Calculated properties

crystal & space group & case & method & remark & result \\
\hline
hydroxylated alpha-phase Al2O3 (0001) with 15.3 × 10¹⁴ bridging OH groups per cm² & - & C atom (in a molecule with no bond to the surface; bonded to 3 H and O) of intact adsorbed SiMe3(OMe), adsorption density 0.73 nm⁻² & HSE06 ΔSCF on r2SCAN+rVV10 geometries & its lab check passed, but had no case like this & core-level C 1s binding energy (from the vacuum level of the adsorbate-free surface, calibrated to one measured line) 291.19 eV \\
wurtzite GaN co-doped with Ca (4.17% of cation sites) and Sn (4.17% of cation sites) & - & zero stress, one Ga44Ca2Sn2N48 special quasirandom structure (SQS) & LDA & not checked against measurements & lattice constant a 3.189 Å; lattice constant c 5.182 Å \\
bond cleavage in CH3OH* to yield CH2OH* and H* on Ru(10-15) with an acetylacetonate adlayer of 1.8 ligands nm⁻² & - & 1.69 nm² cell, acac: acetylacetonate & rev-vdW-DF2 & - & C-H distance in the transition state (breaking bond) 1.49 Å; magnitude of the transition state's imaginary frequency (rigid slab) 879 cm-1; net Bader charge on the adsorbate in the transition state 0.03 e; zero-point correction to the forward barrier -0.17 eV \\
4H-silicon carbide & P63mc & Ti_Si–N_C pair, 4H polytype, charge 0, spin 1/2, on the hexagonal site of C and the quasi-cubic site of Si, about Cs symmetry, nucleus: N with 3 Si at 1.83 Å and 1 Ti at 2.11 Å, part of the defect, 2.11 Å from the atom with the most spin & DD-PBE0 on HSE06 geometries & - & isotropic ¹⁴N hyperfine coupling a -1.61 MHz; axial ¹⁴N hyperfine coupling b (A∥ = a + 2b) 0.82 MHz; quadrupole coupling eQVzz/h of ¹⁴N -1.88 MHz; net spin on the atom (in its Voronoi cell) 0.030 electrons \\